Simulation summary

Compound & Case & Method & Remark & ¹¹⁵In quadrupole coupling C_Q (eQV_zz/h) [MHz] \\
\hline
a-InGaO (In:Ga = 3:1) & In atom (bonded to 6 O at 2.13 to 2.33 Å), non-defective cell, melt-quench realization 7 & LAK on r2SCAN geometries & such values missed their lab check, which had only other elements; a learned potential made the glass; the sign means little, as η is near 1 & 204 \\
amorphous In2O3 & In atom (bonded to 6 O at 2.13 to 2.29 Å), defect-free, quenched sample 7 & r2SCAN with semicore states & such values missed their lab check, which had only other elements; a learned potential made the glass & 186 \\
a-InZnO (In:Zn = 5:1) & In atom (bonded to 5 O; 3.44 Å from the defect) at an O vacancy holding one H (charge -1; as H on metal; the missing O was bonded to 3 In; nearest metals In at 1.8 Å, In at 2.1 Å, In at 2.4 Å, In at 3.4 Å and In at 3.6 Å) & HSE06 on r2SCAN geometries & such values missed their lab check, which had only other elements; a learned potential made the glass; it may ionize in a larger cell; metals trap two of the electrons, and in HSE06 such forms are almost never as stable as charge +1 & -414 \\
amorphous In-Ga-Zn oxide (In:Ga:Zn = 3:2:1) & In atom (bonded to 5 O; 3.54 Å from the defect) at interstitial H (charge -1; as H on metal; nearest metals Ga at 1.7 Å, Zn at 1.7 Å, Ga at 2.4 Å, In at 2.9 Å and In at 2.9 Å) & HSE06 on r2SCAN geometries & such values missed their lab check, which had only other elements; a learned potential made the glass; usually not the lowest form at this charge & 279 \\
a-InZnO (In:Zn = 2:1) & In atom (bonded to 6 O at 2.13 to 2.26 Å), non-defective cell, melt-quench realization 3 & LAK on r2SCAN geometries & such values missed their lab check, which had only other elements; a learned potential made the glass; the sign means little, as η is near 1 & -89 \\
amorphous In-Ga oxide (In:Ga = 2:1) & In atom (bonded to 5 O at 2.07 to 2.25 Å), defect-free, quenched sample 4 & LAK on r2SCAN geometries & such values missed their lab check, which had only other elements; a learned potential made the glass & -265 \\
amorphous In-Ga-Zn oxide (In:Ga:Zn = 2:1:2) & In atom (bonded to 6 O; 2.22 Å from the defect) at an O vacancy holding one H (charge +1; as H on metal; the missing O was bonded to 3 In and 1 Zn; nearest metals In at 1.8 Å, Zn at 2.0 Å, In at 2.2 Å, Ga at 3.5 Å and Zn at 3.7 Å) & LAK on r2SCAN geometries & such values missed their lab check, which had only other elements; a learned potential made the glass; includes a lasting rearrangement of the glass & -150 \\
a-InZnO (In:Zn = 1:1) & In atom (bonded to 6 O; to 5 O without the defect; 3.94 Å from the defect) at interstitial H (charge -1; as a hydroxyl; nearest metals In at 2.6 Å, In at 2.7 Å, In at 3.2 Å, In at 3.2 Å and In at 3.4 Å) & HSE06 on r2SCAN geometries & such values missed their lab check, which had only other elements; a learned potential made the glass; it may ionize in a larger cell; metals trap two of the electrons, and in HSE06 such forms are almost never as stable as charge +1 & 124 \\